Task: estimate the r2SCAN meta-GGA result for an In atom (bonded to 5 O; to 6 O without the defect; 3.67 Å from the defect) at interstitial H (charge -1; as H on metal; nearest metals Zn at 1.6 Å, In at 1.8 Å, In at 3.2 Å, In at 3.4 Å and Ga at 3.5 Å) in amorphous In-Ga-Zn-O (In:Ga:Zn = 2:1:1) (remark: not checked against measurements; a learned potential made the glass; usually not the lowest form at this charge; includes a lasting rearrangement of the glass; without the cell's charged background, about 0.2 eV higher per unit of positive charge; with the core hole its sign may differ).
Answer: In 1s BE shift (initial state only) vs. mean In BE of the defect-free film 0.04 eV and initial-state In 1s core-level binding energy shift relative to the same atom in the defect-free structure 0.08 eV

Q: What does HSE06 hybrid DFT give for an O vacancy (V_O) in rutile TiO2 (P4_2/mnm, #136) (charge +1, spin 1/2, about Cs symmetry, nucleus: Ti with 6 O at 1.99 to 2.05 Å, with the most spin) (remark: not checked against measurements; the defect's images may have set the spin's place; its structure isn't quite that of the measured centre)?
A: The nuclear quadrupole coupling constant CQ of ⁴⁷Ti is 35.1 MHz and the EFG asymmetry (Vxx − Vyy)/Vzz is 0.15.

Q: What does vdW-DF2 give for PhSH adsorbed on bare Ru(0001) (coverage 0.99 per nm², intact) (remark: at best metastable, as a reacted form is lower in r2SCAN+rVV10)?
A: The min. d(S–Ru), adsorbate S to surface Ru is 2.51 Å.

Q: What does HSE06 hybrid DFT give for a Si vacancy near the interface of SiO2 on Si(001) (model 3) (4.8 Å into the Si from interface 2, at a site bonded to 4 Si) (remark: one site in one model; a nearby site is lower; a lower state of another sort isn't counted; the defect moves or rebonds away from this site; this method missed its lab check)?
A: The energy of the 0/-1 charge transition level above the valence-band maximum of silicon is 0.48 eV, the CTL (0/-1) depth below the Si CBM is 0.65 eV, the 0/-1 trap level above the valence band edge of amorphous SiO2 is 4.64 eV and the conduction band minimum of amorphous SiO2 minus the (0/-1) charge transition level is 2.84 eV.

Task: estimate the r2SCAN meta-GGA result for an O vacancy (V_O) in hexagonal La2O3 (P-3m1, #164) (at the O site with 4 La neighbors (average distance 2.39 Å), spin moment 1 μB in the -1 charge state and 2 μB in the -2 charge state, with the -1 charge state in a metastable structure) (remark: one charge is never the lowest (negative U); the spin is unsure; such energies were too low in their lab check).
Answer: vertical photoionisation energy for electron release from charge state -2 0.99 eV

Task: estimate the HSE06 on r2SCAN geometries result for InGaZnO4:Hf (R3m, 25% substitution on the Zn site, [Hf] = 3.1×10²¹ cm⁻³) (non-SOC calculation, crystal with distinct Ga and Zn layers, ordered array of charge-neutral dopants, undoped lattice constants from r2SCAN) (remark: not checked against measurements).
Answer: Fermi level relative to the conduction band minimum of the undoped host at the same electron concentration with a jellium background 2.959 eV

Task: estimate the r2SCAN+rVV10 result for a free-standing (-111) slab of monoclinic (P21/c) HfO2 with 6 cation layers (unpassivated, 44 Å² cell containing 2 Dy_Hf and 1 oxygen vacancy, dopants in the first cation layer at the surface) (remark: this method missed its lab check).
Answer: segregation energy from the film's middle (negative if favorable) -1.205 eV per Dy

Q: What does r2SCAN meta-GGA give for interstitial Au in 4H-SiC (P63mc) (in its lowest form at each charge) (remark: not checked against measurements)?
A: The relaxation volume ΔV_rel of the +1 charge state, Fermi energy at the valence band edge is 18.2 Å3, the defect relaxation volume in charge state +1 at EF = E_CBM is 18.6 Å3, the strain derivative of the defect formation energy, dE_f/dε, for biaxial tension in the (001) plane, q = +1, EF at the VBM is -497 meV/%, the strain derivative of the defect formation energy for uniaxial stress along [100] (tensile strain positive), charge state +1, EF at the VBM, minimum over defect orientations is -203 meV/% and the max ∂E_form/∂ε for [100] uniaxial stress, tension positive, maximum taken over orientations, charge state q = +1, εF = VBM is -197 meV/%.

Q: What does rev-vdW-DF2 give for MoO on Si-precovered Mo(321) (16.2 Si/nm²) (supercell area of 1.11 nm²)?
A: The minimum bond length from adsorbed-species molybdenum to surface silicon is 2.46 Å, the shortest Mo-Mo bond length at the adsorbate/surface interface is 3.25 Å, the minimum bond length from adsorbed-species oxygen to surface silicon is 1.67 Å and the molybdenum–oxygen bond length in the adsorbate is 1.97 Å.

Task: estimate the ωB97M(2)//PBE0-D3(BJ) result for the gas-phase reaction ZnH(NHtBu) → ZnH(NH2) + Me2C=CH2 (remark: not checked against measurements).
Answer: ΔrH(298 K) 66.6 kJ/mol

Q: What does DFT (PBEsol) give for Ir4 cluster adsorbed on clean IrO2(110) (unreacted on the surface) (remark: the same calculation in r2SCAN+rVV10 missed its lab check; may include a change of the surface itself; the thin slab distorts)?
A: The energy of the heaped or upright form less the flat-lying form is 0.71 eV.

Q: What does r2SCAN+rVV10 give for single Cd atom on freestanding monolayer h-BN with a divacancy (where the atom settles on the sheet) (remark: this method missed its lab check)?
A: The absolute out-of-plane displacement from the sheet mid-plane is 0.46 Å.

Q: What does LDA on r2SCAN geometries give for the twin-like I3 (T2) stacking fault on (0001) planes in hexagonal Cd (P6_3/mmc, #194) (remark: not checked against measurements)?
A: The planar fault energy is 62.8 mJ/m².

Task: estimate the transition-state theory on r2SCAN+rVV10 result for the etch step (*O)2SiF2 + H2O(g) → (*O)SiF2(OH) + *OH (H2O breaking the Si-O back bond) on amorphous SiO2 with a surface OH concentration of 4.1 × 10¹⁴ cm⁻² (initial first coordination shell of one Si: F at 1.58, 1.58 Å and O at 1.59, 1.61 Å, in-plane cell area 1.45 nm²) (remark: this method missed its lab check on barriers; one patch of a glass that a learned potential made; one site of one small amorphous model; the reference surface relaxed to a lower form; the surface is metastable, as it has a lower form).
Answer: log10(rate/s⁻¹) per free site, from the gas at 1 Torr and 25 °C -7.7, log10(rate/s⁻¹) per free site, from the gas at 1 Torr and 250 °C -3.7, log10(rate/s⁻¹) per free site, from the gas at 1 Torr and 600 °C -1.4, log10 of the unimolecular rate constant in s⁻¹ at 25 °C, adsorbed state to transition state -3.0, log10 of the unimolecular rate constant in s⁻¹ at 250 °C, adsorbed state to transition state 3.7 and log10 of the unimolecular rate constant in s⁻¹ at 600 °C, adsorbed state to transition state 7.3

Task: estimate the r2SCAN+rVV10 result for layered hexagonal (held flat) ZnO with Mg on 25% of the cation sites, with the dopants confined to every second basal plane (stress-free, Zn36Mg12O48 cell).
Answer: Q_Bader(Zn), mean 1.30 e, Q_Bader(Mg), mean 1.74 e and Q_Bader(O), mean -1.41 e

Task: estimate the transition-state theory on optB88-vdW//r2SCAN+rVV10 result for the reaction IMe → C5H7N2* + H* (by C-H scission; IMe = 1,3-dimethylimidazol-2-ylidene) on bare Cu(111) (0.88 nm² cell, gas at 10 Pa) (remark: r2SCAN+rVV10 missed its lab check on sticking probabilities; assumes that the H is carried off).
Answer: base-10 logarithm of the per-site net rate in s⁻¹ at 150 °C, assuming no competing reactions -0.9, base-10 logarithm of the per-site net rate in s⁻¹ at 250 °C, assuming no competing reactions 1.6, base-10 logarithm of the per-site net rate in s⁻¹ at 350 °C, assuming no competing reactions 2.1 and base-10 logarithm of the per-site net rate in s⁻¹ at 450 °C, assuming no competing reactions 1.8